Calculated properties

We ran DFT (r2SCAN) on Rb3TlCl4 (I4/mmm) ((100) in-plane biaxial strain of +3%) and found that its E_strained − E_unstrained is 8.077 meV per atom and its mean in-plane normal stress in the tension-positive convention is 1.114 GPa.
When ZrPtSn (F-43m) ([001] axis strained uniaxially by -1.5%) is calculated with WC, the E_strained − E_unstrained is 2.519 meV per atom and the longitudinal stress in uniaxial tension (+) or compression (−) is -2.408 GPa.
We ran DFT (LDA) on L12 Fe3Pt (Pm-3m) (-3% biaxial strain in the (111) plane) (remark: doubtful) and found that its E_strained − E_unstrained is 53.80 meV per atom and its mean in-plane normal stress in the tension-positive convention is -27.92 GPa.
When Pt3RhCu2Al6 (I4mm) ((001) in-plane biaxial strain of +2%) is calculated with vdW-DF2 (remark: doubtful), the E_strained − E_unstrained is 5.855 meV per atom.
We ran SG4 on Ti3InN (Pm-3m) (+1.5% uniaxial strain along [001]) and found that its E_strained − E_unstrained is -0.581 meV per atom and its longitudinal stress in uniaxial tension (+) or compression (−) is -0.425 GPa.
We ran DFT (r2SCAN) on Sn5SSe3Te (R3m) (-1.5% uniaxial strain along [0001]) and found that its E_strained − E_unstrained is 5.065 meV per atom and its longitudinal stress in uniaxial tension (+) or compression (−) is 0.799 GPa.
We ran DFT-PBEsol on Sr2HgO2Cl2 (C2/m) ((001) in-plane biaxial strain of -0.5%) and found that its E_strained − E_unstrained is 0.096 meV per atom and its mean in-plane normal stress in the tension-positive convention is -0.149 GPa.
When Mo3S3Se2Te (P3m1) (under uniaxial strain of +1.6% in the [1-100] direction, other dimensions fixed) is calculated with r2SCAN+D3(BJ), the E_strained − E_unstrained is 2.932 meV per atom and the longitudinal stress in uniaxial tension (+) or compression (−) is 2.904 GPa.
When ScGaAl2N4 (P3m1) ([0001] axis strained uniaxially by -1%) is calculated with MACE-MPA-0 (machine-learned potential), the E_strained − E_unstrained is 0.797 meV per atom and the longitudinal stress in uniaxial tension (+) or compression (−) is -2.137 GPa.
When YFI2 (P63/mmc) (-3% biaxial strain in the (11-20) plane) is calculated with rVV10, the E_strained − E_unstrained is 10.17 meV per atom and the mean in-plane normal stress in the tension-positive convention is -2.049 GPa.
We ran DFT (LDA) on Mg2ZnO3 (Immm) (+2.4% shear, axes [010] and [100]) and found that its E_strained − E_unstrained is 2.190 meV per atom and its shear stress component is 3.167 GPa.
We ran PET-OMat-S+D3(BJ) (machine-learned potential) on C (Fd-3m) ((110) in-plane biaxial strain of +1.5%) and found that its E_strained − E_unstrained is 9.273 meV per atom and its mean in-plane normal stress in the tension-positive convention is 17.09 GPa.
When cubic BAs (F-43m) (+2% biaxial strain parallel to (110), zero out-of-plane strain) is calculated with PET-OMat-S (machine-learned potential), the E_strained − E_unstrained is 11.54 meV per atom and the mean in-plane normal stress in the tension-positive convention is 6.284 GPa.
We ran SevenNet-l3i5 (machine-learned potential) on InB3N4 (Cm) (+1% biaxial strain in the (001) plane, other dimensions held) and found that its E_strained − E_unstrained is 3.153 meV per atom and its mean in-plane normal stress in the tension-positive convention is 5.493 GPa.
We ran DFT (r2SCAN) on 2H-BaNiO3 (under uniaxial strain of -3% in the [0001] direction, other dimensions fixed) and found that its E_strained − E_unstrained is 10.80 meV per atom and its longitudinal stress in uniaxial tension (+) or compression (−) is -8.970 GPa.
When Sn2Ge2SSe3 (R3m) (-1.5% uniaxial strain along [11-20]) is calculated with MACE-MPA-0 (machine-learned potential), the E_strained − E_unstrained is 0.485 meV per atom and the longitudinal stress in uniaxial tension (+) or compression (−) is -0.429 GPa.
We ran GFN1-xTB (tight binding) on Ru ([11-20] axis strained uniaxially by -3%) and found that its E_strained − E_unstrained is 16.84 meV per atom and its longitudinal stress in uniaxial tension (+) or compression (−) is -13.45 GPa.
When ZnCdSn2P3As (P1) ((001) in-plane biaxial strain of -1%) is calculated with DFT-PBEsol, the E_strained − E_unstrained is 1.395 meV per atom and the mean in-plane normal stress in the tension-positive convention is -0.930 GPa.
When MgLaCu2 (Fm-3m) (+3.6% biaxial strain parallel to (111), zero out-of-plane strain) is calculated with optB88-vdW (remark: doubtful), the E_strained − E_unstrained is 16.05 meV per atom.
We ran rSCAN on wurtzite SiGe (P63mc) (+1.2% shear, axes [11-20] and [0001]) and found that its E_strained − E_unstrained is 0.512 meV per atom and its shear stress component is 0.608 GPa.
We ran DFT-PBEsol on Ba3Sc2Cu2O5S2 (I4/mmm) (under uniaxial strain of -2.25% in the [001] direction, other dimensions fixed) and found that its E_strained − E_unstrained is 2.794 meV per atom and its longitudinal stress in uniaxial tension (+) or compression (−) is -2.514 GPa.
We ran DFT-PBEsol on B2PSb (R3m) (+1.5% uniaxial strain along [0001], other dimensions held) and found that its E_strained − E_unstrained is 3.161 meV per atom and its longitudinal stress in uniaxial tension (+) or compression (−) is 4.617 GPa.
When Al2B3N5 (Imm2) (-2% biaxial strain in the (001) plane) is calculated with PET-OMAD-S+D3(BJ) (machine-learned potential), the E_strained − E_unstrained is 9.894 meV per atom and the mean in-plane normal stress in the tension-positive convention is -10.96 GPa.
When Cd4Hg2S3TeSe2 (Cm) ((001) in-plane biaxial strain of -3.6%) is calculated with SG4, the E_strained − E_unstrained is 18.88 meV per atom and the mean in-plane normal stress in the tension-positive convention is -2.943 GPa.